Calculated properties

According to DFT-HSE06, Sn4SbAs2(101) surface (I-42m) (film 5.2 angstroms in thickness) has a computed band gap of 0.00 eV.
According to MGGAC, a (100) slab of calcium zirconium phosphide (CaZrP) (P4/nmm) (film 6.2 angstroms in thickness) has a work function Φ of 3.63 eV.
According to HISS, Zr2BN (Cmcm) has a computed band gap of 0.00 eV.
At the DFT-HSE06 level, a neutral W vacancy in MnWN2 (P63/mmc) (32-atom cell, from the pure elements) (remark: doubtful: it includes the strain energy of another functional's geometry) shows a formation energy E_f of 2.30 eV.
According to DFT-r2SCAN, a (001) slab of Ti3Ga intermetallic (Pmmn) (film 10.2 angstroms in thickness) has a DOS near E_F (about ±0.2 eV) of 0.890 states/eV per atom.
At the r2SCAN+rVV10+SOC level, Sb substituting for Bi in SrCuBi (P-6m2) (1 in 8) shows a DOS near E_F (about ±0.4 eV) of 0.239 states/eV per atom.
According to SevenNet-l3i5 (machine-learned potential), a neutral O vacancy (next to 1 Te) in Rb2TeO4 (I4/mmm) (35-atom cell, from the pure elements) has a formation energy E_f of 0.71 eV.
At the DFT-HSE06 level, ScPtNiGa intermetallic (P63mc) (remark: doubtful: it includes the strain energy of another functional's geometry) shows a ΔH_f of -0.92 eV/atom.
According to PET-MAD-S 1.6 (machine-learned potential), Pd4BiP (Cm) has a ΔH_f of -0.32 eV/atom.
At the DFT (LDA) level, yuanjiangite (SnAu) shows a DOS near E_F (about ±0.4 eV) of 0.327 states/eV per atom.
At the DFT-r2SCAN level, Ti4IrAg intermetallic (P4/mmm) shows a DOS near E_F (about ±0.4 eV) of 0.514 states/eV per atom.
According to DFT-HSE06, Se-site Ge (4-fold site) in Bi2Se3O10 (C2/c) (1/6 substitution) has a computed maximum gap around the Fermi energy of 3.326 eV, a computed energy separation between the highest filled and lowest empty states of 1.210 eV, a total magnetic moment per cell of 2 Bohr magnetons and a maximum local spin moment of 0.320 Bohr magnetons.
According to rVV10, a neutral native Sb interstitial in InSb2Se3 (P-3m1) (simulation box of 48 atoms) has a computed energy separation between the highest filled and lowest empty states of 0.000 eV.
At the PET-MAD-S 1.6 (machine-learned potential) level, beryllium hafnium silicide (BeHfSi) (P63/mmc) shows a volume per atom of 13.9 Å3/atom.
According to DFT-r2SCAN, a neutral Hg-site vacancy (site 2 of 3) in Zn3Hg3SeTe5 (Pm) (24-atom host supercell, chemical potentials taken from the elemental phases) has a formation energy E_f of 1.65 eV.
According to HISS, a (10-10) slab of Sc2Co3Ga intermetallic (P63/mmc) (film 12.9 angstroms in thickness) has a computed band gap of 0.00 eV.
According to PET-MAD-S 1.6 (machine-learned potential), a (110) slab of gold copper fluoride (AuCuF6) (P21/c) (film 8.6 angstroms in thickness) has a surface energy of 0.59 J/m².
According to DFT-PBEsol, a (001) slab of Ta6Mo intermetallic (I4/mmm) (film 11.5 angstroms in thickness) has a surface energy of 2.90 J/m².
According to DFT-r2SCAN, Pt-site Co (4-fold site) in diplatinum silicide (Pt2Si) (P31m) (1/18 substitution) has a DOS near E_F (about ±0.4 eV) of 0.302 states/eV per atom.
At the MS-B86bl level, Al substituting for Ge (site 1 of 6) in SnGe6Si (R3m) (1 in 24) shows a DOS near E_F (about ±0.4 eV) of 0.126 states/eV per atom.
According to DFT-PBEsol, Pd3PtNi4Sn8 intermetallic (I4mm) has a ΔH_f of -0.28 eV/atom.
At the r2SCAN+rVV10 level, Ga-site Se (site 1 of 2) in hexagonal gallium(III) sulfide (P61) (1/12 substitution) shows a ΔE_sub of 3.67 eV.
According to DFT-HSE06, cesium copper gold bromide (Cs2CuAuBr6) (I4/mmm) has a volume per atom of 35.5 Å3/atom.
According to DFT-r2SCAN, a neutral Ca-site vacancy (12-fold site) in Ca3Ag2Al9 intermetallic (C2/m) (simulation box of 28 atoms) has a DOS near E_F (about ±0.4 eV) of 0.270 states/eV per atom.
According to rev-vdW-DF2, Sb-site As in Sn2Sb2Se5 (P-3m1) (1/8 substitution) has a computed energy separation between the highest filled and lowest empty states of 0.185 eV.
At the PBEsol+D3(BJ) level, a (110) slab of potassium lithium indium arsenide (K2LiInAs2) (Cmce) (film 14.8 angstroms in thickness) shows an IP of 3.33 eV.
At the DFT-HSE06 level, ThCr2Si2-type Ir2GdSi2(100) surface (film 6.1 angstroms in thickness) (remark: not the ground state) shows a computed band gap of 0.00 eV.
At the r2SCAN+rVV10 level, TiV3Ru8Ni4 intermetallic (I4/mmm) shows a volume per atom of 12.6 Å3/atom.
At the DFT-PBEsol level, a neutral Ir-site vacancy in IrSn4 intermetallic (C2/m) (30-atom simulation cell, Ir-rich chemical potentials) shows a formation energy E_f of 1.69 eV.
At the r2SCAN+D3(BJ) level, 1T'-tantalum ditelluride (C2/m) shows an average distance from Te to its 3 nearest neighbors of 2.802 Å.
According to DFT-r2SCAN, B-site N in α-molybdenum diboride (dopant: N, 2.78%) has an a of 3.042 Å, a c lattice constant of 3.290 Å, a mean distance between the dopant and its 3 nearest neighbours of 1.563 Å and a relative change in mean atomic volume of 0.617 %.
According to HSE12s, a (11-20) slab of titanium aluminum tin carbide (Ti4AlSnC2) (P-6m2) (film 7.7 angstroms in thickness) (remark: doubtful: it includes the strain energy of another functional's geometry) has a surface energy of 2.43 J/m².